Relaxed structures from a DFT study of an O vacancy near the interface of Hf0.5Zr0.5O2/SiO2 on Si(001)

They can include metastable forms and reference structures, such as a clean host or a free molecule. Learned potentials proposed many of the starting structures, and made any amorphous part.

A periodic cell (H8Hf34O259Si244Zr32, charge +1, net moment 1 μB), relaxed in HSE06:
577
Lattice="10.8885 10.8885 0 -10.8885 10.8885 0 1.0861 -0.355 38.0228" pbc="T T T"
O -8.054 13.594 0.133
O -2.535 8.123 0.197
Si 4.197 14.644 0.212
O -2.548 19.008 0.225
Si -1.411 9.297 0.254
Si 1.667 12.702 0.294
Si -6.886 14.732 0.282
Si -1.373 20.127 0.276
Si 1.58 1.711 0.429
Si 2.017 7.075 0.38
Si -6.76 9.393 0.432
Si 4.138 9.395 0.432
Si 2.066 17.92 0.378
Si -3.677 7.023 0.528
Si -3.381 12.743 0.537
Si -3.679 17.883 0.528
Si -1.675 14.511 0.6
Si -1.626 3.628 0.711
Si 7.7 12.686 0.686
Si 0.264 8.187 1.541
Si -8.047 10.94 1.624
Si 2.855 10.996 1.562
Si 3.146 16.303 1.643
Si 0.299 19.011 1.558
Si 3.036 5.472 1.716
Si -2.396 10.95 1.672
Si 5.746 13.586 1.656
Si -5.212 13.696 1.654
Si -2.561 5.432 1.825
Si -5.227 8.234 1.78
Si 5.658 8.215 1.779
Si 8.582 10.86 1.794
Si 0.18 13.693 1.789
Si -2.56 16.291 1.813
Si 0.163 2.765 1.919
Si -1.07 6.832 3.006
Si -9.327 9.526 3.01
Si -3.814 9.616 3.049
Si 1.56 9.582 2.968
Si 4.307 12.244 2.981
Si -6.596 12.276 2.974
Si 1.639 15.057 3.029
Si -1.068 17.682 3.004
Si -3.928 4.096 3.149
Si 1.608 4.176 3.102
Si -6.501 6.782 3.111
Si 4.36 6.807 3.13
Si 7.072 9.566 3.085
Si -1.052 12.217 3.127
Si -3.951 15.011 3.158
Si -1.037 1.286 3.25
Si -2.503 2.709 4.447
Si 0.237 5.509 4.446
Si -7.937 8.175 4.377
Si -2.453 8.197 4.373
Si 2.931 8.217 4.367
Si -5.23 10.938 4.385
Si 5.663 10.912 4.403
Si -7.918 13.636 4.395
Si -2.498 13.61 4.404
Si 2.973 13.633 4.366
Si 0.273 16.377 4.418
Si -2.441 19.048 4.392
Si -5.208 5.458 4.532
Si -10.57 10.825 4.534
Si 0.279 10.867 4.467
Si -5.222 16.37 4.543
Si -6.566 9.543 5.75
Si -1.125 4.104 5.777
Si 4.288 4.093 5.815
Si -3.797 6.843 5.793
Si 1.594 6.87 5.774
Si -1.116 9.525 5.787
Si 4.309 9.543 5.765
Si -9.234 12.266 5.808
Si -3.864 12.272 5.766
Si 1.636 12.271 5.772
Si 7.009 12.261 5.789
Si -1.112 14.985 5.75
Si 4.284 14.973 5.803
Si -3.8 17.726 5.813
Si 1.603 17.736 5.778
Si -1.117 20.387 5.813
Si 0.245 2.736 7.134
Si 2.936 5.489 7.131
Si -5.195 8.194 7.131
Si 5.689 8.195 7.141
Si -2.495 10.902 7.109
Si 8.392 10.892 7.119
Si -5.208 13.629 7.14
Si 0.245 13.624 7.123
Si 5.665 13.626 7.147
Si 2.941 16.364 7.135
Si -2.467 5.461 7.164
Si 0.234 8.179 7.161
Si -7.892 10.904 7.166
Si 2.976 10.915 7.154
Si -2.455 16.337 7.156
Si 0.243 19.045 7.172
Si -1.144 1.371 8.477
Si -3.861 4.094 8.499
Si 1.589 4.128 8.488
Si -6.564 6.817 8.488
Si -1.116 6.822 8.533
Si 4.321 6.817 8.493
Si -9.283 9.534 8.5
Si 1.599 9.542 8.499
Si -3.83 9.555 8.494
Si 7.053 9.554 8.504
Si -6.532 12.273 8.522
Si -1.142 12.261 8.472
Si 4.337 12.274 8.524
Si -3.85 14.979 8.498
Si 1.588 15.009 8.488
Si -1.114 17.697 8.538
Si 2.984 2.792 9.83
Si 0.194 10.878 9.829
Si 11.086 10.874 9.827
Si 2.977 13.679 9.839
Si -2.514 2.717 9.855
Si -5.215 5.455 9.863
Si 0.236 5.453 9.883
Si 5.678 5.452 9.859
Si -7.906 8.185 9.861
Si -2.496 8.187 9.877
Si 2.978 8.191 9.859
Si 8.393 8.182 9.877
Si -5.161 10.916 9.871
Si 5.718 10.919 9.871
Si -2.508 13.603 9.858
Si 0.238 16.333 9.888
Si 1.589 1.388 11.068
Si 1.585 12.276 11.076
Si -1.178 4.096 11.195
Si -3.875 6.826 11.219
Si 1.61 6.83 11.217
Si 7.013 6.824 11.22
Si -6.504 9.541 11.199
Si 4.38 9.541 11.201
Si -1.175 14.98 11.201
Si 1.612 17.714 11.219
Si 4.344 4.112 11.268
Si -1.157 9.547 11.265
Si 9.732 9.545 11.262
Si -3.832 12.253 11.289
Si 7.05 12.256 11.287
Si 4.34 15.001 11.272
Si 0.198 2.662 12.429
Si -7.896 10.981 12.399
Si 2.99 10.98 12.404
Si 0.197 13.548 12.439
Si -2.528 5.472 12.575
Si 2.99 5.523 12.604
Si -5.182 8.187 12.636
Si 0.242 8.179 12.579
Si 5.705 8.186 12.635
Si -2.527 16.359 12.575
Si 2.989 16.411 12.61
Si 0.243 19.067 12.577
Si -2.533 10.855 12.701
Si 8.354 10.856 12.695
Si -5.187 13.624 12.657
Si 5.699 13.626 12.659
Si 1.553 4.051 13.704
Si -9.198 9.612 13.739
Si 1.689 9.611 13.744
Si 1.553 14.939 13.712
Si -1.138 6.825 13.932
Si -6.588 12.211 13.928
Si -1.082 12.218 13.932
Si 4.3 12.211 13.93
Si 9.806 12.22 13.924
Si -1.137 17.713 13.931
Si -3.856 4.132 14.026
Si -3.855 15.02 14.025
Si -6.614 6.93 14.053
Si 4.273 6.93 14.051
Si -3.862 9.486 14.154
Si 7.026 9.486 14.151
Si 2.64 2.526 15.066
Si 0.064 5.185 15.065
Si 2.64 13.413 15.072
Si 0.063 16.075 15.069
Si 0.582 0.191 15.157
Si -2.146 2.974 15.19
Si -7.59 8.787 15.219
Si 3.299 8.786 15.221
Si -5.77 10.411 15.23
Si 5.119 10.41 15.23
Si 0.582 11.078 15.163
Si -2.147 13.864 15.193
Si -5.015 5.775 15.322
Si 5.873 5.774 15.32
Si -2.628 7.852 15.473
Si 8.26 7.853 15.469
O 1.583 1.401 15.595
O 1.584 12.287 15.601
O -1.028 4.088 15.666
O -1.031 14.979 15.669
O -3.806 6.771 15.772
O 7.082 6.772 15.767
H 0.848 5.806 16.154
H 0.844 16.699 16.158
O 3.054 3.335 16.412
O 3.055 14.22 16.419
O -2.706 13.101 16.525
O 8.184 13.099 16.523
O 0.339 10.258 16.564
H -5.49 10.84 16.63
H 5.401 10.837 16.63
O 0.338 21.148 16.558
O 5.144 5.411 16.731
O 2.517 8.67 16.691
O 5.143 16.298 16.732
O 2.514 19.557 16.687
O -1.962 8.11 16.961
O -1.963 18.999 16.958
Si 1.31 9.376 17.538
Si 1.307 20.266 17.533
O -4.409 14.443 17.925
O 6.48 14.441 17.922
Si 2.59 3.399 17.959
O -0.837 5.941 18.003
Si -3.018 13.623 18.023
Si 7.87 13.621 18.02
Si 2.589 14.287 17.964
O -0.838 16.831 18.005
O 1.073 4.006 18.088
Si 5.32 4.656 18.138
O 1.073 14.896 18.091
Si 5.32 15.542 18.137
Si -1.081 7.529 18.204
O 0.357 8.266 18.226
Si -1.084 18.42 18.203
O 0.354 19.158 18.223
O -1.662 3.505 18.502
O -1.661 14.394 18.504
O 3.829 4.221 18.633
Si -0.382 4.519 18.648
O -8.232 12.81 18.583
O 2.653 12.811 18.59
O 3.83 15.108 18.636
O -8.905 10.277 18.696
O 1.983 10.277 18.702
Si -0.382 15.409 18.652
O -3.405 12.411 18.994
O 7.483 12.411 18.994
O -4.953 5.573 19.322
O 5.933 5.577 19.322
Si -8.828 11.664 19.53
Si 2.06 11.662 19.538
O -1.849 7.766 19.644
O -1.854 18.658 19.64
O 0.551 1.261 19.904
O 0.552 12.145 19.917
O -4.241 10.109 20.003
O 6.645 10.11 20.004
O -0.174 4.754 20.226
O -0.174 15.644 20.23
Si -3.365 11.461 20.285
Si 7.524 11.459 20.285
O 9.113 11.148 20.491
O -1.777 11.15 20.496
Si -4.528 5.213 20.841
Si -4.528 16.105 20.842
O -7.964 11.505 20.881
O 2.925 11.503 20.888
Si -0.503 1.033 21.08
O -3.078 4.58 21.134
Si -0.507 11.924 21.089
O -3.079 15.469 21.134
Si -1.686 8.009 21.243
Si -1.689 18.899 21.239
Hf -4.898 8.82 21.321
Hf 5.989 8.823 21.326
O -4.549 6.685 21.538
O 6.341 6.69 21.537
O -5.619 15.074 21.488
O 5.273 15.066 21.488
O -0.522 8.97 21.632
O -0.52 19.856 21.625
O 3.248 5.783 21.731
O -3.83 12.129 21.671
O 7.061 12.126 21.673
O 3.256 16.668 21.73
Zr -1.171 4.486 21.838
Zr -1.172 15.377 21.842
O -0.86 2.42 21.917
O -0.861 13.312 21.922
O -6.738 8.256 21.968
O 4.146 8.26 21.96
O -3.04 8.58 22.042
O 7.849 8.586 22.044
O -1.56 6.609 22.107
O -1.565 17.499 22.102
O 2.838 3.176 22.215
O 1.553 7.718 22.206
O 2.842 14.061 22.215
O 1.557 18.598 22.201
Si 3.881 4.389 22.251
Si 3.885 15.273 22.253
O 0.163 0.3 22.366
Si 3.015 7.208 22.436
O 0.15 11.19 22.381
Si 3.019 18.09 22.437
O -5.45 10.265 22.62
O 5.427 10.273 22.622
Hf -7.773 11.954 22.793
Hf 3.121 11.958 22.797
O 0.381 4.805 23.195
Zr 0.69 9.251 23.167
O 0.384 15.694 23.199
Zr 0.692 20.131 23.159
O -8.301 9.991 23.316
O 2.587 9.997 23.324
Zr -3.319 6.646 23.365
Zr -3.316 17.539 23.367
Hf -4.315 11.765 23.563
Hf 6.571 11.765 23.565
O -6.02 12.823 23.602
O 4.87 12.826 23.613
O 1.581 1.844 23.773
O 1.583 12.732 23.777
O 3.833 4.607 23.91
O -4.433 5.029 23.894
O 3.836 15.493 23.911
O -4.434 15.924 23.892
Hf -0.462 1.574 23.967
O -2.047 4.891 23.983
Hf -0.463 12.463 23.982
O -2.489 12.89 24.048
O 8.398 12.891 24.046
O -2.046 15.78 23.979
O 3.332 7.218 24.107
O -5.018 7.615 24.12
O 5.868 7.622 24.115
O 3.334 18.098 24.109
Hf 1.832 3.849 24.23
Zr -6.448 9.212 24.169
Zr 4.437 9.215 24.174
Hf 1.835 14.735 24.234
O 0.565 7.851 24.723
O 0.573 18.729 24.721
Zr -0.478 6.045 24.781
O -2.19 7.458 24.841
O -0.274 10.662 24.803
O 10.61 10.653 24.776
Zr -0.479 16.928 24.79
O -2.184 18.344 24.842
O -4.659 10.182 24.944
O 6.228 10.18 24.943
Hf 5.024 5.942 25.055
O -7.183 11.224 25.13
O 3.701 11.234 25.147
Zr -3.392 14.526 25.084
Zr 7.501 14.522 25.085
Hf 5.026 16.824 25.059
O 0.094 3.075 25.313
O 0.101 13.968 25.319
O 1.366 5.499 25.506
O 1.367 16.379 25.517
O -4.333 12.598 25.567
O 6.56 12.592 25.575
Zr -6.369 13.103 25.759
Zr 4.522 13.1 25.779
O 2.688 3.026 25.959
O 2.691 13.92 25.969
O -5.321 14.928 26.003
O 5.576 14.923 26.006
Hf 2.132 7.337 26.071
O -7.19 8.776 26.081
O 3.681 8.786 26.083
Hf 2.147 18.208 26.069
O -4.211 6.287 26.408
O 6.675 6.296 26.404
O 3.741 6.06 26.586
O -2.286 9.765 26.592
O 8.617 9.751 26.587
O 3.748 16.919 26.595
O -1.124 6.01 26.662
O -1.134 16.887 26.665
Hf -2.608 7.594 26.843
Hf 10.534 10.444 26.812
Hf -0.376 10.458 26.845
Zr 6.834 10.65 26.806
Zr -4.077 10.655 26.815
O 1.448 0.782 26.907
Hf 8.29 7.583 26.85
O 1.248 9.14 26.938
O 1.443 11.681 26.95
O 1.266 20.006 26.925
O -2.927 3.755 26.997
Zr -7.871 10.48 26.96
Zr 3.01 10.487 26.972
O -2.926 14.66 26.987
O -0.968 12.369 27.136
O 9.921 12.353 27.134
Hf 0.92 2.727 27.215
Hf 0.914 13.619 27.221
O -6.205 11.812 27.405
O 4.688 11.81 27.425
O -4.392 8.828 27.641
O 6.501 8.84 27.653
Zr -4.418 15.837 27.969
Zr 6.474 15.824 27.968
O 1.87 6.896 28.114
O -0.945 7.931 28.1
O 1.893 17.752 28.12
O -0.934 18.798 28.109
O -3.65 12.049 28.243
O -0.522 3.93 28.271
O 7.255 12.026 28.254
O -0.513 14.81 28.266
O 2.22 3.803 28.392
O 2.233 14.626 28.437
Hf -2.044 13.408 28.458
Hf 8.857 13.401 28.454
O -6.011 14.59 28.548
Zr 3.338 5.506 28.575
O -2.877 6.167 28.621
O 4.9 14.563 28.552
Zr 3.337 16.337 28.586
O -2.889 17.082 28.631
Hf -0.944 5.879 28.806
Hf -0.955 16.749 28.83
O -5.716 6.413 28.945
O 5.183 6.44 28.944
O -8.109 9.701 28.937
O 2.746 9.714 28.949
O -0.306 10.34 28.949
O 10.628 10.313 28.899
Zr 0.802 8.533 29.05
Zr 0.827 19.381 29.034
Zr -5.327 12.79 29.272
Zr 5.586 12.759 29.287
O 0.913 1.887 29.392
Hf -5.156 8.354 29.468
Hf 5.753 8.381 29.488
O 0.899 12.753 29.491
O 7.264 14.321 29.517
O -3.624 14.366 29.487
O -5.524 10.484 29.727
O 5.353 10.487 29.741
O -7.197 12.407 29.97
O 3.728 12.405 30.02
O 0.153 6.958 30.197
O 0.165 17.818 30.197
Hf 2.325 2.995 30.278
O -1.658 12.766 30.34
O 9.259 12.761 30.345
Hf 2.335 13.832 30.344
O 2.843 5.114 30.461
O -3.547 8.218 30.456
O 7.359 8.349 30.501
O 2.874 15.928 30.49
Hf -7.322 10.366 30.601
Hf 3.535 10.369 30.61
Zr 10.912 11.363 30.575
Zr -0.051 11.389 30.671
O -1.386 4.653 30.845
O -1.342 15.554 30.793
O 0.948 20.223 30.935
O -6.492 8.496 31.011
O 4.371 8.502 30.993
O 0.916 9.389 30.973
O -5.106 13.42 31.336
O 5.871 13.288 31.418
Zr 7.914 14.097 31.482
Zr -3.015 14.156 31.482
O 1.927 0.848 31.67
O 1.992 11.783 31.721
O 1.002 3.68 31.751
O 1.027 14.538 31.825
Si -3.187 8.412 32.013
Si -0.345 15.389 32.045
Si -0.342 4.521 32.052
Si 7.698 8.417 32.073
O 3.448 3.388 32.15
O -3.842 4.895 32.207
Hf 0.263 7.883 32.212
O 9.929 10.859 32.233
O -3.863 15.836 32.207
Hf 0.254 18.745 32.204
O 2.366 7.234 32.348
O -1.722 7.868 32.259
O 3.607 14.304 32.286
O -1.742 18.701 32.285
O -3.449 9.946 32.416
O -1.049 11.011 32.395
O 2.379 18.076 32.352
Zr 2.488 5.201 32.564
O 7.495 9.927 32.622
O -3.145 12.584 32.645
Si -6.121 13.488 32.606
Zr 2.499 16.052 32.595
O 0.31 5.832 32.706
Si 4.893 13.449 32.714
O 0.312 16.698 32.704
O 6.454 7.604 32.83
O -7.733 9.84 32.812
O 3.219 9.892 32.818
O 7.934 12.551 32.764
O -4.36 7.583 32.857
Hf 4.024 7.986 33.047
Si 8.554 11.095 32.995
Si -2.533 11.151 33.013
O -6.699 12.013 32.99
O 4.676 5.972 33.054
Hf -6.873 7.962 33.056
Si -8.204 11.364 33.079
Si 2.735 11.41 33.142
O -1.29 14.532 33.103
O 4.733 16.854 33.099
O -1.179 3.658 33.207
Si -4.514 5.955 33.19
Si 6.319 5.966 33.203
O 4.239 12.062 33.22
O 0.282 8.734 34.007
O 5.725 14.069 34.023
O -5.553 14.179 33.968
O 0.279 19.563 34.017
O 1.82 0.808 34.376
O 1.833 11.727 34.407
O 2.367 5.235 34.522
O 2.392 16.078 34.544
O -3.716 5.811 34.624
O 7.085 5.921 34.638
O -2.746 11.041 34.637
O 8.81 10.978 34.628
Si -1.029 3.522 34.841
Si -1.294 14.33 34.765
O 3.368 7.651 34.901
O 3.351 18.515 34.906
O 0.373 2.774 35.246
O 0.018 13.471 35.192
O -2.644 13.596 35.209
O -1.661 7.514 35.321
O 8.383 13.595 35.307
O 3.31 2.596 35.426
Si -0.153 8.178 35.443
Si 6.43 13.718 35.41
O -1.404 15.817 35.356
O -1.677 18.384 35.358
O -1.323 4.949 35.476
Si 2.402 6.496 35.537
Si 1.538 12.91 35.507
Si -5.936 13.666 35.481
Si 2.402 17.349 35.547
Si -0.159 19.012 35.458
Si 1.824 1.924 35.557
Si -2.451 6.143 35.605
Si -3.319 12.179 35.632
Si -2.497 17.006 35.59
Si 8.165 11.921 35.713
O 6.544 12.123 35.662
O -4.956 12.352 35.652
O 0.891 7.008 35.825
O 0.885 17.838 35.839
O -0.092 9.263 36.676
O 5.983 14.543 36.693
O -5.528 14.68 36.691
O -0.065 20.098 36.697
O 1.836 12.174 36.943
O 1.805 1.237 37.02
O 2.848 5.945 36.996
O 2.878 16.799 36.995
O -3.08 6.099 37.091
O -2.796 11.815 37.104
O -3.079 16.95 37.1
H -5.019 9.612 37.25
H 5.895 9.582 37.24
O 8.705 11.696 37.164
H -0.144 14.637 37.297
H -0.111 3.623 37.365
O 4.021 13.309 37.871
O -6.734 7.89 37.968
O 4.147 7.902 37.981
